Calculated properties

| Compound | Symmetry | System | Functional | Remark | Result |
|---|---|---|---|---|---|
| In2Al3AsP4 | R3m, no. 160 | - | DFT (PBEsol) | - | softest optical mode frequency at q = 0 (negative if unstable) 38.17 cm^-1 |
| BeMg3S2Te2 | R3m, no. 160 | - | MACE-MPA-0 (machine-learned potential) | - | volume 26.0 Å^3/atom |
| TiTa2Ge6 | C222, no. 21 | +1.6% uniaxial strain along [001] | r2SCAN meta-GGA | - | a 4.923 Å; lattice parameter b 8.544 Å; unit-cell edge length c 6.874 Å; density 9.713 g cm⁻³; ⟨dNN⟩ 2.685 Å; shortest Ge–neighbor distance in the first coordination shell 2.677 Å |
| NbZrW2C4 | Imma, no. 74 | Imma order with 46% unlike pairs | HSE06 hybrid DFT | - | calculated bandgap energy 0.00 eV |
| silver aluminum sulfide | Amm2, no. 38 | on the lattice of AgAlSe2 | DFT (PBEsol) | doubtful: a control may not isolate what it is meant to, or may not be quite as described | median optical excitation energy 4.915 eV |
| SrCa2Pt9 | R-3m | - | MACE-MPA-0 (machine-learned potential) | - | elastic stiffness constant C44 50.24 GPa; Poisson's ratio (Voigt–Reuss–Hill average) 0.326; polycrystalline longitudinal sound velocity 3.885 km/s; transverse wave speed cT in a polycrystalline solid 1.974 km/s; Debye temperature from elastic constants 246.7 K |
| TaVIr10 | Imm2 | - | PET-OMat-S (machine-learned potential) | - | volume 14.6 Å^3/atom |
| GeTiS2Te2 | P-3m1 | - | RPA@r2SCAN | - | E_f -0.53 eV atom⁻¹ |
| TiMoSe2Te2 | P3m1 | +2.4% biaxial strain in the (0001) plane, other dimensions held | r2SCAN+rVV10 | - | calculated bandgap energy 0.00 eV |
| Mg2Co2Si3 | C2/m, no. 12 | - | mBEEF | - | mean density of states in a window of roughly ±0.2 eV centred on EF 0.294 states/eV per atom |
| C4H7I2NS2 | Cc, no. 9 | +2.4% uniaxial strain along [010] | r2SCAN-L | - | calculated bandgap energy 2.28 eV |
| C6H28N6S6Si2 | P-1, no. 2 | - | PBEsol+D3 | doubtful: it includes the strain energy of another functional's geometry | E_f -0.40 eV atom⁻¹ |
| HfZr2Se6 | P-31m, no. 162 | P-31m order with 33% unlike pairs | PET-OMat-S+D3(BJ) (machine-learned potential) | - | E_f -1.34 eV atom⁻¹ |
| U4ReOsAl6 | P-3m1, no. 164 | +1.5% uniaxial strain along [0001] | DFT (PBEsol) | - | mean density of states in a window of roughly ±0.4 eV centred on EF 1.612 states/eV per atom; spin polarization P close to the Fermi level 40.32 %; maximum spin magnetic moment on a single atom 1.803 μ_B; strain energy per atom 2.134 meV/atom; uniaxial stress (tension positive) 2.710 GPa |
| PbZn5S4Te2 | R3, no. 146 | - | DFT (PBEsol) | - | volume 24.1 Å^3/atom |
| ScNaSnS4 | Imma, no. 74 | - | PET-OMat-S (machine-learned potential) | - | polycrystalline shear modulus in the Voigt-Reuss-Hill approximation 15.91 GPa; Hill-averaged Young's modulus 43.12 GPa; Poisson's ratio (Voigt–Reuss–Hill average) 0.355; polycrystalline longitudinal sound velocity 4.773 km/s; transverse wave speed cT in a polycrystalline solid 2.261 km/s; Debye temperature from elastic constants 262.5 K |
| MnNi3Al2 | P-3m1, no. 164 | - | DFT (PBEsol) | - | volume 11.7 Å^3/atom |
| NbRu3O8 | C2/m, no. 12 | -1% biaxial strain in the (001) plane | DFT (PBEsol) | - | volume 10.7 Å^3/atom |
| Fe2CoAlC | P4/mmm, no. 123 | at 3 GPa | r2SCAN meta-GGA | - | mean density of states in a window of roughly ±0.2 eV centred on EF 0.527 states/eV per atom; spin polarization P close to the Fermi level -38.60 %; maximum spin magnetic moment on a single atom 2.081 μ_B |
| La4PdCuZn2 | P-6m2, no. 187 | - | rVV10 | - | softest optical mode frequency at q = 0 (negative if unstable) 30.00 cm^-1 |
| NaSrHgBi | F-43m, no. 216 | -3% biaxial strain in the (001) plane | DFT (PBEsol) | doubtful: the gap is so narrow that the bands may be inverted | conduction-band effective mass 0.22 m0 |
| BaLaTe2F | P4/nmm, no. 129 | - | MN15 | - | calculated bandgap energy 1.75 eV |
| η2-AlCu | - | +2.25% biaxial strain in the (001) plane, other dimensions held | EAM (force field) | - | strain energy per atom 15.95 meV/atom; ⟨σ∥⟩ (tension positive) 7.691 GPa |
| ScVTa2O8 | P2, no. 3 | -1.5% biaxial strain in the (001) plane | HSE06 hybrid DFT | - | net magnetization 0.17 μB/atom |